DFT results

| Formula | Symmetry | Case | Theory | Remark | Result |
|---|---|---|---|---|---|
| (110) HoOH surface | F4̄3m | 3.7 Å thick layer | HISS | - | ionization energy 6.0 eV |
| YPd2Sn | P63/mmc | - | r2SCAN meta-GGA | - | lattice parameter along the a axis 4.559 angstrom; lattice parameter c 8.950 angstrom |
| (001) Ti₂ZnO surface | Cmcm | 6.2 Å thick layer | PBEsol+DMFT | - | largest screened d-shell local moment in the paramagnetic phase 0.355 μ_B; instantaneous d-shell moment (maximum over sites) 1.716 μ_B; m*/m_band 1.333 |
| CoCuAl₃ | R3m | Vac_Al⁰ center (next to 9 Al and 3 Cu), supercell size: 35 atoms | r2SCAN meta-GGA | - | D(E) averaged from about 0.4 eV below to about 0.4 eV above EF 0.454 states/eV per atom; DOS spin polarization near EF -20.82 %; net spin magnetic moment per cell 11.76 μ_B; highest spin magnetic moment among all atomic sites 1.725 μ_B |
| AgAuPdSn | P3m1 | - | r2SCAN meta-GGA | - | volume 19 A^3/atom |
| MgBi₂O₆ | P4₂/mnm | Au_Bi center, substituted fraction x = 1/8 | optB88-vdW | doubtful: it includes the strain energy of another functional's geometry | substitution energy 3.7 eV |
| (112̄0) CsBiSTe surface | R3m | 6.5 Å thick layer | DFT-LDA | doubtful: it includes the strain energy of another functional's geometry | surface energy γ 0.5 J/m2 |
| ErFe2B2 | I4/mmm | (100) surface, 3.6 Å film | TM | - | total magnetic moment per atom 1.3 Bohr magnetons per atom |
| (101̄0) Y₃CuAl₃Si₂ surface | P6̄2m | 5.9 Å thick layer | r2SCAN meta-GGA | - | ⟨dNN⟩ 2.699 angstrom; extent of the slab's atomic coordinates along the surface normal 4.837 angstrom; minimum distance between any two atoms 2.625 angstrom |
| Pd₂NiAu | R3̄m | - | PBEsol+DMFT | - | largest screened d-shell local moment in the paramagnetic phase 0.878 μ_B; instantaneous d-shell moment (maximum over sites) 1.056 μ_B |
| Sr₈RhAu₂ | C2/m | - | DFT (PBEsol) | without LO-TO splitting | highest-frequency Γ mode without LO–TO splitting 155 cm^-1 |
| MgSc₃Ru₂ | P4/mmm | - | r²SCAN+D3(BJ)-ATM | - | volume 19 A^3/atom |